Calculated properties

formula  space group  case  theory  remark  result
TiN  Fm-3m  Ru migration by the vacancy mechanism, on N's site, paired with a vacancy of N  r²SCAN  not checked against measurements; activation energies built on it missed their lab check  activation energy for migration in three dimensions 2.84 eV; energy of the highest solute–vacancy exchange transition state above the lowest-energy solute–vacancy pair 0.51 eV
bixbyite indium oxide  Ia-3, no. 206  interstitial Cl (Clᵢ) diffusion, path: the lowest for long-range travel, charge -1  GGA-PBEsol  not checked against measurements  Em 1.80 eV; volume of migration, defined as +∂Em/∂p -2.4 Å³; dE_m/dε for in-plane biaxial strain, (001) plane (ε > 0 in tension, min. over orientations) -20 meV/%; highest slope of migration energy vs. tensile biaxial strain in the (001) plane among hop orientations 104 meV/%; minimum strain derivative of the migration barrier over orientations, uniaxial stress along [110] (tensile strain positive) -35 meV/%; maximum strain derivative of the migration barrier over orientations, uniaxial stress along [110] (tensile strain positive) 47 meV/%
rhodium (Rh)  Fm-3m, no. 225  Ti diffusion via vacancies, substituting for Rh, as a complex with a vacant Rh site  PBEsol on r²SCAN geometries  not checked against measurements  activation energy for migration in three dimensions 2.01 eV; energy of the highest solute–vacancy exchange transition state above the lowest-energy solute–vacancy pair 1.08 eV; Eb(solute–vacancy), with Eb > 0 for attraction -0.03 eV
Pd vacancy on the Pd-terminated (11-20) surface of Fe₂P-type Pd₂Si  -  most stable termination, unreconstructed  RPBE  the same calculation in r2SCAN missed its lab check on pure metals' adatoms; this ideal face wouldn't be stable in equilibrium; the crystal distorts easily, so it may depend on the cell  migration energy along [001] 0.95 eV
Hf-site vacancy at the Hf/Si-terminated surface of the CuAl₂-type Hf₂Si(211) slab  -  most stable termination, unreconstructed  GGA-PBEsol  the same calculation in r2SCAN missed its lab check on pure metals' adatoms; its lowest form is Si vacancy plus Si on Hf's site; this ideal face wouldn't be stable in equilibrium  migration energy along [-111] 2.40 eV; Arrhenius activation energy for diffusion (formation + migration) in direction [-111], stoichiometric material at 300 °C 2.92 eV; migration barrier along [-111] relative to the lowest metastable state on the path 2.01 eV
diffusion of the interstitial H along the Σ9 (221)[1-10] symmetric tilt grain boundary in diamond-cubic Si  -  net charge +1 e  r²SCAN  not checked against measurements; no finite-size charge correction  migration energy along [1-10] 0.69 eV; migration energy along [11-4] 0.82 eV; lowest-direction migration energy relative to bulk 0.21 eV
the Si vacancy on Si-terminated fluorite CoSi2(311)  -  ideal cut, lowest-energy termination  r²SCAN  this method missed its lab check on pure metals' adatoms; a lower path may exist; this ideal face wouldn't be stable in equilibrium  Em⊥, migration barrier perpendicular to the [0-11] direction 1.26 eV; total activation energy of diffusion (E_form + E_mig), direction perpendicular to [0-11], stoichiometric crystal at 300 °C 1.68 eV
molybdenum phosphide (MoP)  P-6m2, no. 187  Ru diffusion via vacancies, substituting for P, as a complex with a vacant P site  HSE06 on r²SCAN geometries  not checked against measurements; an upper bound; a lower path may be missing; a hybrid on so coarse a k-mesh is unreliable in a metal; activation energies built on it missed their lab check  migration energy in the (001) plane 1.94 eV
beta-Ga2O3  C2/m  P migration by the interstitial mechanism, path: the lowest for long-range travel along one line, charge +3  GGA-PBEsol  not checked against measurements  Em 1.72 eV; volume of migration, defined as +∂Em/∂p -8.6 Å³; ∂Em/∂ε_biax in the (001) plane, tensile strain positive 215 meV/%; strain coefficient of the migration energy under uniaxial tension along [100] 25 meV/%
adsorbed Al atom on the mixed Al/Au termination of P21/m AuAl(10-1)  -  most stable ideal bulk termination, β = 92° cell setting  GGA-PBEsol  the same calculation in r2SCAN missed its lab check on pure metals' adatoms; may depend on the cell's size; this ideal face wouldn't be stable in equilibrium  migration energy along [010] 0.17 eV
titanium disilicide (TiSi₂)  Fddd, no. 70  Li diffusion via vacancies, substitutional on the Si site, paired with V_Si, lattice parameters a < b < c  optB86b-vdW on r²SCAN geometries  not checked against measurements; activation energies built on it missed their lab check  activation energy for migration in three dimensions 0.99 eV; energy of the highest solute–vacancy exchange transition state above the lowest-energy solute–vacancy pair 0.11 eV
hafnium oxide (HfO₂)  Pca2₁, no. 29  interstitial S (Sᵢ) diffusion, path: the lowest for long-range travel along one line, charge +2  GGA-PBEsol  not checked against measurements  Em 0.95 eV
magnesium oxide (MgO)  Fm-3m, no. 225  interstitial Ge (Geᵢ) diffusion, path: the lowest for long-range travel within one plane, charge 0  r²SCAN  not checked against measurements  Em 0.39 eV; volume of migration, defined as +∂Em/∂p 1.5 Å³; dE_m/dε for in-plane biaxial strain, (001) plane (ε > 0 in tension, min. over orientations) -172 meV/%; highest slope of migration energy vs. tensile biaxial strain in the (001) plane among hop orientations 53 meV/%; minimum strain derivative of the migration barrier over orientations, uniaxial stress along [110] (tensile strain positive) -113 meV/%; maximum strain derivative of the migration barrier over orientations, uniaxial stress along [110] (tensile strain positive) 120 meV/%
ditungsten carbide (W₂C)  P-31m, no. 162  Ag diffusion via vacancies, substituting for W, as a complex with a vacant W site  PBEsol on r²SCAN geometries  not checked against measurements; activation energies built on it missed their lab check  migration energy along [001] 3.25 eV; upper limit on the migration energy for diffusion in all three dimensions 3.51 eV; energy of the highest solute–vacancy exchange transition state above the lowest-energy solute–vacancy pair 2.62 eV
tantalum nitride (TaN)  P-62m, no. 189  vacancy-mediated Ta self-diffusion, self-diffusion  PBEsol on r²SCAN geometries  not checked against measurements; activation energies built on it missed their lab check  migration energy in the (001) plane 3.54 eV; upper limit on the migration energy for diffusion in all three dimensions 4.14 eV
Si vacancy on Si-terminated fluorite NiSi2(311)  -  most stable termination, unreconstructed  RPBE  the same calculation in r2SCAN missed its lab check on pure metals' adatoms; a lower form of the defect may exist; this ideal face wouldn't be stable in equilibrium  migration energy along [0-11] 0.74 eV; Em⊥, migration barrier perpendicular to the [0-11] direction 1.09 eV
3C-SiC  F-43m  Cl migration by the interstitial mechanism, path: the lowest for long-range travel, charge +1  r²SCAN  not checked against measurements  Em 1.62 eV
diffusion of the Si self-interstitial along the coincidence interface of Si-terminated NiSi2(111) with Si-terminated 3C-SiC(111)  -  matched at 9:13 surface cells, rotated by 13.9°, SiC strained by 2.9% and 2.9%  GGA-PBEsol  the same calculation in r2SCAN missed its lab check; an idealized interface; a path might leave an antisite behind  migration energy along [-101] 1.69 eV; migration energy along [1-21] 1.69 eV
rock-salt titanium carbide  Fm-3m, no. 225  interstitial H (Hᵢ) diffusion, path: the lowest for long-range travel  GGA-PBEsol  a doubtful electronic state; not checked against measurements  Em 0.36 eV; volume of migration, defined as +∂Em/∂p -1.0 Å³; ∂Em/∂ε_biax in the (001) plane, tensile strain positive 26 meV/%; strain coefficient of the migration energy under uniaxial tension along [100] 11 meV/%
zinc-blende indium phosphide  -  diffusion of the N_P-v_P complex, path: the lowest for long-range travel, charge +1  GGA-PBEsol  -  Em 2.25 eV
vanadium aluminum carbide (V₂AlC)  P6₃/mmc, no. 194  interstitial Si (Siᵢ) diffusion  HSE06 on r²SCAN geometries  not checked against measurements; a hybrid on so coarse a k-mesh is unreliable in a metal  migration energy in the (001) plane 0.39 eV
MoSi2  I4/mmm  Cu migration by the vacancy mechanism, on Mo's site, paired with a vacancy of Mo  r²SCAN  not checked against measurements; an upper bound; activation energies built on it missed their lab check  migration energy in the (001) plane 6.31 eV; upper limit on the migration energy for diffusion in all three dimensions 6.82 eV; energy of the highest solute–vacancy exchange transition state above the lowest-energy solute–vacancy pair 2.59 eV
Ti₂CN  I4₁/amd, no. 141  Si diffusion via vacancies, ordered alloy, substitutional on the Ti site, paired with a Ti vacancy  r²SCAN  not checked against measurements; activation energies built on it missed their lab check  migration energy along [100] 4.01 eV; upper limit on the migration energy for diffusion in all three dimensions 4.04 eV; energy of the highest solute–vacancy exchange transition state above the lowest-energy solute–vacancy pair 1.52 eV
cubic yttrium oxide  -  interstitial Si (Siᵢ) diffusion, path: the lowest for long-range travel, charge +4  GGA-PBEsol  not checked against measurements  Em 2.80 eV; volume of migration, defined as +∂Em/∂p -4.5 Å³; dE_m/dε for in-plane biaxial strain, (001) plane (ε > 0 in tension, min. over orientations) -23 meV/%; highest slope of migration energy vs. tensile biaxial strain in the (001) plane among hop orientations 83 meV/%; minimum strain derivative of the migration barrier over orientations, uniaxial stress along [110] (tensile strain positive) -52 meV/%; maximum strain derivative of the migration barrier over orientations, uniaxial stress along [110] (tensile strain positive) 84 meV/%
diffusion of the Si self-interstitial along the (110) twin boundary in MnP-type NiSi  -  -  r²SCAN  not checked against measurements; the defect's lowest form includes an antisite, and might come apart  migration energy along [001] 1.37 eV
PdSi  Pnma  Pd vacancy  RPBE  the same calculation in r2SCAN missed its lab check on diffusion in compounds  migration barrier along b 1.39 eV; activation energy for diffusion along b (formation + migration), stoichiometric crystal at 300 °C 2.14 eV
trimolybdenum silicide (Mo₃Si)  Pm-3n, no. 223  Si interstitial (Siᵢ)  r²SCAN  this method missed its lab check on diffusion in compounds; its lowest form is Si on Mo's site plus Mo interstitial; a lower path may exist; the path's top is no true saddle, so the barrier is a little low  Em 0.54 eV; activation energy for diffusion (formation + migration), stoichiometric crystal at 300 °C 7.01 eV; Esp − E_unrec, saddle point minus unreconstructed defect 0.07 eV
tantalum adatom on the mixed silicon–tantalum termination of CuAl₂-type Ta₂Si(110)  -  most stable termination, unreconstructed  GGA-PBEsol  the same calculation in r2SCAN missed its lab check on pure metals' adatoms; its lowest form is Ta on Si's site plus Si adatom; this ideal face wouldn't be stable in equilibrium  migration energy along [001] 2.17 eV; Arrhenius activation energy for diffusion (formation + migration) in direction [001], stoichiometric material at 300 °C 3.54 eV; E_saddle (along [001], relative to the unreconstructed defect) 1.96 eV; Em⊥, migration barrier perpendicular to the [001] direction 2.17 eV; total activation energy of diffusion (E_form + E_mig), direction perpendicular to [001], stoichiometric crystal at 300 °C 3.54 eV; energy difference ΔE (saddle point minus unreconstructed defect) for the path across [001] 1.96 eV
diffusion of the Si self-interstitial along the (112)[1-10] symmetric tilt grain boundary in C11b WSi2  -  -  r²SCAN  not checked against measurements  migration energy along [1-10] 1.46 eV; migration energy along [11-1] 1.11 eV; lowest-direction migration energy relative to bulk 0.66 eV; migration barrier in the easiest direction minus the bulk's, plus the segregation energy -4.25 eV
tantalum disilicide (TaSi₂)  P6₂22, no. 180  complex of one Si atom on an Ta site and one Ta vacancy  RPBE  the same calculation in r2SCAN missed its lab check on diffusion in compounds; a lower path may exist  migration barrier in the basal plane 4.58 eV; sum of defect formation energy and basal-plane migration barrier, stoichiometric crystal at 300 °C 9.10 eV; Em (⊥ c) from the lowest metastable minimum on the path 4.35 eV; migration energy along the c axis 4.20 eV; Ea of diffusion along [001], formation energy included, stoichiometric material at 300 °C 8.72 eV
zirconium nitride (ZrN)  Fm-3m, no. 225  interstitial Ru (Ruᵢ) diffusion  optB86b-vdW on r²SCAN geometries  not checked against measurements  activation energy for migration in three dimensions 0.20 eV; dissolution energy of Ru at the rate-limiting saddle point (reference: bulk ruthenium) 8.81 eV
zinc-blende SiGe  -  interstitial Pt (Ptᵢ) diffusion, an ordered alloy, path: the lowest for long-range travel, charge 0  r²SCAN  not checked against measurements  Em 0.58 eV; volume of migration, defined as +∂Em/∂p -4.2 Å³; dE_m/dε for in-plane biaxial strain, (001) plane (ε > 0 in tension, min. over orientations) 28 meV/%; highest slope of migration energy vs. tensile biaxial strain in the (001) plane among hop orientations 31 meV/%; minimum strain derivative of the migration barrier over orientations, uniaxial stress along [110] (tensile strain positive) -16 meV/%; maximum strain derivative of the migration barrier over orientations, uniaxial stress along [110] (tensile strain positive) 45 meV/%